Calculated properties

[DFT (r2SCAN)] diamond (Fd-3m) with Ge on 3.12% of the C sites (5.5×10²¹ cm⁻³), periodic array of neutral dopants, at the undoped r2SCAN lattice, no spin-orbit coupling (remark: not checked against measurements): free carriers per dopant in the host bands = 0.00
[LAK on r2SCAN geometries] amorphous multicomponent oxide with In, Ga and Zn cations in a mole ratio of 2:3:1, O atom (bonded to 1 In and 2 Ga; 2.59 Å from the defect) at an O vacancy holding two H (charge +2; as one H on metal and a hydroxyl; the missing O was bonded to 1 In and 2 Ga; nearest metals Ga at 1.8 Å, In at 2.2 Å, Ga at 2.5 Å, Ga at 3.4 Å and Ga at 3.8 Å) (remark: such values missed their lab check; a learned potential made the glass): nuclear quadrupole coupling constant C_Q of ¹⁷O = 3.89 MHz
[PBEsol ΔSCF on r2SCAN+rVV10 geometries] bare (111)-oriented copper surface, C atom (bonded to 3 H and N; one of 6 alike) of intact adsorbed HfCp(NMe2)3, adsorption density 0.67 nm⁻² (remark: not checked against measurements): ΔBE(C 1s) vs. C bonded to 3 H and N in HfCp(NMe2)3(g) (adsorbate-free surface work function added) = -0.30 eV
[LAK on r2SCAN geometries] amorphous Ga-Zn-O with Ga:Zn = 1:5, O atom (bonded to 2 Ga and 1 Zn; 2.86 Å from the defect) at an O vacancy (charge +2; the missing O was bonded to 1 Ga and 3 Zn; nearest metals Zn at 2.2 Å, Zn at 2.4 Å, Zn at 2.8 Å, Ga at 2.9 Å and Ga at 3.1 Å) (remark: such values missed their lab check; a learned potential made the glass; includes a lasting rearrangement of the glass; the sign means little, as η is near 1): nuclear quadrupole coupling constant C_Q of ¹⁷O = 4.58 MHz
[PBE0-D3(BJ)//ωB97X-D3(BJ)] electron-impact fragmentation of gas-phase WCl5(thf) into the WCl4(thf)⁺ cation and a neutral chlorine atom, e⁻ + WCl5(thf) → WCl4(thf)⁺ + Cl + 2 e⁻, thf: tetrahydrofuran (remark: not checked against measurements): 0 K thermochemical limit for the reaction = 10.02 eV
[harmonic transition-state theory on RPBE//rev-vdW-DF2] reaction Rh(EtCp)(CO)2* + H* → Rh(CO)2* + EtCpH* on Rh(111), EtCpH: 1-ethylcyclopentadiene (remark: a ligand is bound by another atom than usual; the path may rise further; only an estimate, as no saddle converged): base-10 logarithm of the per-site reverse rate constant in s⁻¹ at 300 °C and unit coverages = 4.5
[r2SCAN + defect scattering theory] ZrAl (Cmcm, #63), C_i–Va_Zr center, in a hole beside the vacant site (remark: not checked against measurements): average residual resistivity per at.% over crystal directions, dilute limit = 50.9 μΩ cm per at.%, specific residual resistivity along the a axis (dilute limit) = 23.6 μΩ cm per at.%, dilute-limit defect resistivity per at.% for current along b = 68.0 μΩ cm per at.%, specific residual resistivity along the c axis (dilute limit) = 61.1 μΩ cm per at.%
[RPBE//rev-vdW-DF2] *N2H4 → *NH2NH + *H on CO*-precovered Mo(110), 7.1 CO* nm⁻², supercell area of 1.12 nm²: barrier height from the adsorbed reactant to the transition state = 0.84 eV, activation energy of the reverse reaction from the separately adsorbed products = 1.56 eV, change in transition-state energy from the clean surface, with both energies relative to the gas = -0.05 eV
[rev-vdW-DF2] bare anatase TiO2(101), ordered monolayer of the alcohol C10H5F17O (R-OH → RO* + H*, R = 1H,1H,2H,2H-perfluorodecyl, H* on a surface anion), 3.45 molecules per nm², 2 per cell (remark: this kind of calculation missed its lab check; such tilts were far too large; protons moved, so the layer isn't quite the equation's product): average inclination of the tails to the substrate normal = 30.5 deg
[DFT (r2SCAN)] hexagonal GeO2, Hf_Ge–H_i center, charge +1, C1 symmetry, local vibrational mode: the highest of 3, mainly a stretch of O-H: proportion of the vibrational mode's kinetic energy localised on the hydrogen of the defect = 0.93, modal KE fraction (O neighbour, 1.01 Å from defect H) = 0.07, tilt of the defect H atom's oscillation direction away from the c-axis = 30 deg
[DFT (r2SCAN)] amorphous In-Ga oxide (In:Ga = 2:1), O atom (bonded to 3 In and 1 Ga; 3.71 Å from the defect) at an O vacancy holding one H (charge -1; as H on metal; the missing O was bonded to 1 In and 2 Ga; nearest metals Ga at 1.7 Å, Ga at 1.9 Å, In at 1.9 Å, In at 3.2 Å and In at 3.3 Å) (remark: such values missed their lab check; a learned potential made the glass; it may ionize in a larger cell; metals trap two of the electrons, and in HSE06 such forms are almost never as stable as charge +1; the sign means little, as η is near 1): nuclear quadrupole coupling constant C_Q of ¹⁷O = -2.25 MHz, electric-field-gradient (EFG) asymmetry η = 0.99
[binary-encounter-Bethe (BEB) theory on G0W0 levels//ωB97X-D3(BJ)] gaseous SiFCl2Br, name: bromodichlorofluorosilane (remark: not checked against measurements): electron kinetic energy at the ionisation cross-section peak (E_peak) = 74 eV
[a mean-field microkinetic model on rev-vdW-DF2 (worse than guessing on published processes)] thermal ALD of CoSi2 on Si-terminated CoSi2(111) using CoCl2(TMEDA) followed by SiH2I2, doses: 10 Pa for 2 s then 100 Pa for 10 s, with 5 s purges, tmeda: tetramethylethylenediamine (remark: this model missed its lab check; growth from the precursor alone may be false; the precursor already loosens a ligand as it lands; the model has no sink for the precursor's carbon, so any that stays limits growth; some by-products' volatility is assumed; saturation is unsure, as dense layers rebuild the surface; no growth of CoSi2; that may be false, as this functional puts deposition too far uphill): net number of Co atoms deposited per unit area per cycle at 300 °C = 0.018 atoms/nm², net number of Si atoms deposited per unit area per cycle at 300 °C = 0.0078 atoms/nm²
[DFT (r2SCAN)] amorphous multicomponent oxide with In, Ga and Zn cations in a mole ratio of 1:3:6, O atom (bonded to 2 In and 1 Ga; 3.69 Å from the defect) at two interstitial H from a split H2 (charge 0; as one H on metal and a hydroxyl; the metals nearest to either H are Zn at 1.7 Å, Zn at 1.8 Å, Ga at 2.3 Å, Zn at 2.5 Å and In at 2.7 Å) (remark: such values missed their lab check; a learned potential made the glass): nuclear quadrupole coupling constant C_Q of ¹⁷O = 2.56 MHz, electric-field-gradient (EFG) asymmetry η = 0.73
[DFT (r2SCAN)] β-Ga2O3 (C2/m, #12), Cl_i center (remark: the spin is unsure; a lower state may be missing): number of unpaired electrons (q = +3) = 0.0, number of unpaired electrons (q = +2) = 1, number of unpaired electrons (q = +1) = 0.0, number of unpaired electrons (q = -1) = 0.0, local magnetic moment on the Cl atom in charge state +2, within its PAW sphere = 0.30 μB
[DFT (PBEsol)] (101)-oriented alpha-cristobalite SiO2 with 4.9 Q3 Si-OH surface sites per nm², band of the O-H stretch of weakly hydrogen-bonded OH bonded to Si (2 modes per cell) at the reacting site after the step O-H* + HfCl4 → O-HfCl3* + HCl, 1.6 nm² surface cell (remark: not checked against measurements; the product may have lower forms; rough, from few k-points): integrated IR absorption intensity per cell, summed over both in-plane polarisations = 640 km/mol
[DFT (r2SCAN)] Na-for-Ru substitution in amorphous Ru50Ti50, averaged over sites (remark: not checked against measurements; a learned potential made the glass; some hops end in hardly any well; only 1 site gave a value; sites were chosen for an easy hop of the host's atom): Em into a neighbouring V_Ru = 0.10 eV
[hybrid DFT (HSE06)] 4H-SiC (P63mc), Ag on Si's site, 4H polytype, charge -2, spin 1/2, on the hexagonal site of Si, about C1 symmetry: sum of Ag atomic spin populations = 0.20 electrons, sum of C atomic spin populations = 0.74 electrons, sum of Si atomic spin populations = 0.06 electrons
[PBEsol ΔSCF on r2SCAN+rVV10 geometries] amorphous HfO2 with 6.7 OH per nm², surface O atom (bonded to H and 2 Hf, and to Zr of the adsorbate; 1.1 Å below the adsorbate-free surface's top heavy atom) beside the adsorbed product of the step O-H* + Zr(NMe2)4 → O-Zr(NMe2)3* + HNMe2, coverage 0.84 per nm² (remark: its lab check passed, but had no case like this; one small patch, and a learned potential made the glass; the product may have lower forms): EB(O 1s) (adsorbate-free surface E_vac = 0, calibrated to one experimental line) = 536.80 eV, ΔEB(O 1s) relative to the substrate line = 2.28 eV
[r2SCAN on HSE06 geometries] A-La2O3, F_O–Zr_La center, S = 1/2 center of charge +1 and roughly C1 symmetry, on the O site coordinated by 6 La at 2.73 Å on average: sum of F atomic spin populations = 0.00 electrons, sum of La atomic spin populations = 0.29 electrons, sum of O atomic spin populations = 0.41 electrons, sum of Zr atomic spin populations = 0.29 electrons
[LAK on r2SCAN geometries] amorphous Ga-Zn-O with Ga:Zn = 1:2, O atom (neighbours Ga at 1.85 Å (which has 4 O), Zn at 1.90 Å (4 O), Zn at 1.97 Å (4 O); 3.88 Å from the defect) at interstitial H (charge -1; as H on metal; nearest metals Ga at 1.6 Å, Ga at 2.4 Å, Zn at 3.0 Å, Zn at 3.2 Å and Zn at 3.3 Å) (remark: such values missed their lab check; a learned potential made the glass; usually not the lowest form at this charge; includes a lasting rearrangement of the glass): nuclear quadrupole coupling constant C_Q of ¹⁷O = -6.06 MHz, electric-field-gradient (EFG) asymmetry η = 0.70
[r2SCAN+rVV10] clean (110) surface of GaAs, N atom (bonded to 2 C and Sn, and to Ga of the surface) of intact adsorbed Sn(NMe2)4, adsorption density 0.74 nm⁻² (remark: partly dissociated, with a bond stretched by over 18%): r(N-C) = 1.47 Å, r(N-Sn) = 2.19 Å, nitrogen–gallium bond distance to the surface = 2.07 Å, z coordinate relative to the highest non-hydrogen atom of the slab without adsorbate = 1.6 Å
[rev-vdW-DF2 on r2SCAN+rVV10 geometries] HfSiO4 (amorphous), reaction Si-O + H2S → Si-SH + H-O of one molecule with one Si-O bond, at one 1.63 Å bond chosen for a low-energy saddle point, where the Si under attack has 4 O neighbours and the leaving O has 1 Si and 1 Hf, its other bond lying at 121° to this one (remark: barely checked against measurements; a learned potential made the glass; other bonds change too; probably about 0.2 eV too low, to judge by coupled cluster on molecules; the search is unsure in glasses with a metal; the highest of 2 saddles): saddle-point energy (isolated molecule + pristine glass taken as zero) = 0.83 eV
[HSE06 ΔSCF] nitrided SiO2 on the polar faces of 4H-SiC, N atom (bonded to 1 H at 1.03 Å and 3 Si at 1.91 to 1.95 Å; bonded to the added H; 0.8 Å into the 4H-SiC from the interface at the C face (000-1) of 4H-SiC) at interstitial H (charge +1; 0.2 Å into the amorphous SiO2 from the interface at the C face (000-1) of 4H-SiC) in a stack (remark: atoms' shifts narrowly missed their lab check; one small model of the interface): defect-induced shift in the N 1s binding energy of the same atom = 2.72 eV